First-principles data

A surface In atom (bonded to 5 O, and to Cl of the adsorbate; 1.2 Å below the adsorbate-free surface's top heavy atom) beside intact adsorbed TaCl5 on amorphous InGaZnO₄ with 6.9 OH groups/nm² (coverage 0.86 × 10¹⁴ cm⁻²) was studied in r2SCAN ΔSCF on r2SCAN+rVV10 geometries (remark: its lab check passed, but had no case like this; one small patch, and a learned potential made the glass; the surface is metastable, as it has a lower form; its calibration, in a metal, may not carry over; at best metastable, as a reacted form is lower; a bond of the surface opens), where its E_B(In 3d5/2) (adsorbate-free surface E_vac = 0, calibrated to one experimental line) equals 449.44 eV.
Within r2SCAN ΔSCF on r2SCAN+rVV10 geometries, an In atom (in C6H20InN3; bonded to 3 N, and to 2 O of the surface) of reacted In(NMe2)3 (turned into C6H20InN3 (with H2 from the slab, on O)) on α-cristobalite SiO2(101) with 4.9 single silanols per nm² (coverage 0.61 per nm²) (remark: its lab check passed, but had no case like this; its calibration, in a metal, may not carry over; other products may be lower) is found to have an E_B(In 3d5/2) (adsorbate-free surface E_vac = 0, calibrated to one experimental line) of 450.68 eV.
A surface In atom (bonded to 5 O, and to O of the adsorbate; 0.9 Å below the adsorbate-free surface's top heavy atom; one of 2 alike) beside reacted acetylacetone (enol) (split into C5H7O2 (on In) and H (on O)) on clean (111) facet of bixbyite-structured In₂O₃ (coverage 0.56 × 10¹⁴ cm⁻²) was studied in r2SCAN ΔSCF on r2SCAN+rVV10 geometries (remark: its calibration, in a metal, may not carry over; other products may be lower), where its E_B(In 3d5/2) (adsorbate-free surface E_vac = 0, calibrated to one experimental line) equals 449.51 eV.
An In atom (bonded to 2 C, and to N of the surface) of intact adsorbed InMe3 on pristine (0001) facet of β-phase Si₃N₄ (coverage 0.67 × 10¹⁴ cm⁻²) was studied in HSE06 ΔSCF on r2SCAN+rVV10 geometries (remark: its lab check passed, but had no case like this; the surface is metastable, as it has a lower form; partly dissociated, with a bond stretched by over 18%; its calibration, in a metal, may not carry over; at best metastable, as a reacted form is lower), where its E_B(In 3d5/2) (adsorbate-free surface E_vac = 0, calibrated to one experimental line) equals 450.92 eV.
An In atom (in CH3In; bonded to C, and to 3 Rh of the surface) of reacted InMe3 (split into CH3In (on Rh) and 2 × CH3 (on Rh)) on clean Rh(111) (coverage 1.01 × 10¹⁴ cm⁻²) was studied in PBEsol ΔSCF on r2SCAN+rVV10 geometries (remark: its lab check passed, but had no case like this; its calibration, in a metal, may not carry over; other products may be lower), where its In 3d5/2 core-level binding energy relative to E_F (calibrated against one experimental peak) equals 443.73 eV.
Within r2SCAN ΔSCF on r2SCAN+rVV10 geometries, a surface In atom (bonded to 3 P, and to Cl of the adsorbate; 0.4 Å below the adsorbate-free surface's top heavy atom; one of 2 alike) beside intact adsorbed HfCl4 on InP(110) (clean surface) (coverage 0.68 × 10¹⁴ cm⁻²) (remark: its lab check passed, but had no case like this; its calibration, in a metal, may not carry over) is found to have an E_B(In 3d5/2) (adsorbate-free surface E_vac = 0, calibrated to one experimental line) of 449.28 eV.
An In atom (bonded to 3 C, and to Si of the surface) of intact adsorbed InMe3 on clean (100) surface of silicon with p(2×2) ordering of buckled dimers (coverage 0.85 × 10¹⁴ cm⁻²) was studied in PBEsol ΔSCF on r2SCAN+rVV10 geometries (remark: its lab check passed, but had no case like this; its calibration, in a metal, may not carry over; at best metastable, as a reacted form is lower), where its E_B(In 3d5/2) (adsorbate-free surface E_vac = 0, calibrated to one experimental line) equals 447.77 eV.